Crystal	Case	Theory	d_min(Br_ads···F_surf), nonbonded [Å]
atomic Br adsorbed on fluorinated α-Al2O3(0001), with 15.3 bridging F per nm²	at an adsorbate coverage of 0.73 per square nanometre	r²SCAN+rVV10	2.99